* Rb2WClBr5 in No. 107, neutral W vacancy, vs. pure elements, 36 atoms/cell: WC (remark: doubtful: it includes the strain energy of another functional's geometry) E_f 1.90 eV
* (100)-oriented LiSbS surface in No. 11, film 8.8 angstroms in thickness: r2SCAN theoretical E_g 0.82 eV
* CsRb2Ag3Sb2 in No. 166: PBEsol m_e* 0.29 m₀
* (110)-oriented TaNb3Ru4 surface in No. 123, film 6.4 angstroms in thickness: r2SCAN E_surf 2.47 J m⁻²
* Sr5CaO6 in C2/m: rigid-ion Morse (force field) cell volume per atom 16.4 Å^3/atom
* GdVO4 in I41/a, (001) surface, 5.6 Å film: r2SCAN largest atomic spin magnetic moment 6.913 Bohr magnetons
* PbCd2Hg2Se5 in No. 1, neutral Cd vacancy (site 2 of 2), vs. pure elements, 30 atoms/cell: HSE06 (remark: doubtful: it includes the strain energy of another functional's geometry) E_f 2.60 eV
* Ba6Pt2Au in P-31m, neutral Ba vacancy, 27-atom cell, from the pure elements: r2SCAN E_f 2.08 eV
* pyrochlore indium germanate, Na substituting for Ge, 1 out of 8: PBEsol total spin magnetic moment of the cell 3 Bohr magnetons, largest atomic spin magnetic moment 0.253 Bohr magnetons
* lithium selenate in No. 91: LDA m_e* 0.78 m₀
* (101)-oriented Zr4CuGa surface in No. 124, film 4.1 angstroms in thickness: HSE06 (remark: doubtful: it includes the strain energy of another functional's geometry) E_surf 1.72 J m⁻²
* Hf2Ti2VSe10, sheet: HSE06 (remark: doubtful: the cell isn't fully relaxed) WF 6.10 eV
* K3VO4 in I-42m, (100) surface, 5.6 Å film: r2SCAN+rVV10 electron affinity (EA) 0.54 eV
* M-type gadolinium tantalate in No. 15: r2SCAN+SOC theoretical largest spacing between adjacent energy levels near the Fermi level 4.401 eV, theoretical occupied-unoccupied gap 4.401 eV
* (10-10)-oriented LiF2H surface in No. 166, film 4.3 angstroms in thickness: PBEsol+D3(BJ) electron affinity (EA) 2.06 eV
* Mg8SiSn3, (111) film, thickness ≈ 12 Å, Zn substituted for the outermost Mg: PBEsol WF 4.56 eV
* (100)-oriented orthorhombic gadolinium aluminate surface, film 8.0 angstroms in thickness: PBEsol E_vac − E_VBM 6.16 eV
* Mg2CdZnSe4 in No. 121: r2SCAN E_form -1.13 eV/atom
* LaGaAl3 in No. 107: LDA theoretical E_g 0.00 eV
* Cu2STe in I-42d, (110) surface, 7.7 Å film: PET-OMAD-S (machine-learned potential) E_surf 0.39 J m⁻²
* (010)-oriented FeCo5Al6 surface in No. 65, film 12.0 angstroms in thickness: HISS DOS within ~0.2 eV of E_F 0.210 states/eV per atom
* ZnAl2SiAs4 in No. 121: PBEsol E_form -0.30 eV/atom
* (010)-oriented Pt3Cu2In surface in No. 65, film 6.0 angstroms in thickness: HSE06 WF 4.92 eV
* (001)-oriented TiVGe surface in No. 139, film 13.8 angstroms in thickness: PET-OMat-S (machine-learned potential) E_surf 1.51 J m⁻²
* Mg6In2N in No. 123, neutral N vacancy, vs. pure elements, 36 atoms/cell: r2SCAN E_f 1.86 eV
* (11-20)-oriented NaCrSe2 surface in No. 160, film 7.4 angstroms in thickness: r2SCAN E_vac − E_VBM 4.63 eV
* (100)-oriented W8Ru surface in No. 139, film 9.4 angstroms in thickness: r2SCAN DOS within ~0.2 eV of E_F 0.885 states/eV per atom
* Ti10TaNb in No. 12: vdW-DF2 DOS within ~0.4 eV of E_F 1.712 states/eV per atom, mixing energy relative to Ti5Ta and Ti5Nb in the Cmmm structure 0.291 meV per atom
* Bi5SbSe2Te7 in No. 1, Br substituting for Se (next to 6 Bi), 1 out of 4: HSE06+D3(BJ) theoretical occupied-unoccupied gap 0.000 eV
* FeNiB in Pnma: HSE06 DOS within ~0.4 eV of E_F 0.183 states/eV per atom, spin polarization around the Fermi energy -18.69 %, largest atomic spin magnetic moment 3.024 Bohr magnetons
* (100)-oriented Si7C surface in No. 121, film 12.9 angstroms in thickness: HISS electron affinity (EA) 4.52 eV
* CdHg2Te3 in No. 6, Tl substituting for Hg (site 3 of 4), 1 out of 8: PBEsol theoretical occupied-unoccupied gap 0.000 eV